DFT results

| Formula | Symmetry | Case | Theory | Remark | Result |
|---|---|---|---|---|---|
| Cu2SiS3 | #36 | - | PBEsol | - | energy of formation -0.49 eV/atom |
| Rh2Co3 | #166 | (10-11)-oriented surface, film 11.2 angstroms in thickness | PBEsol | - | net moment 1.25 μB/atom |
| La6In2CO | Fm-3m | Zn substituting for In, 1 in 8 | SCAN+rVV10 | - | density of states within about 0.4 eV of the Fermi level 0.559 states/eV per atom |
| 1T-HfSe2 | - | Hf-site Pb, 1 of 9 replaced | r²SCAN+rVV10 | - | lattice constant a 3.788 Å; lattice constant c 6.160 Å; mean distance from the doped site to its 6 nearest neighbours 2.831 Å; change in volume per atom 0.255 % |
| Li3YAs2 | P-3m1 | (10-10) surface, 10.9 Å film | r2SCAN | - | electron affinity 3.50 eV |
| MoGeO4 | #109 | (1 1 0)-oriented surface, film 4.5 angstroms in thickness | HSE06 | doubtful: this k-mesh is coarse for a metal | electron affinity 4.34 eV |
| Hf2Mo2C3 | C2/m | - | PBEsol | - | density of states within about 0.2 eV of the Fermi level 0.412 states/eV per atom |
| MgRhSb | #216 | (1 1 0)-oriented surface, film 10.9 angstroms in thickness | HISS | - | theoretical band gap 0.00 eV |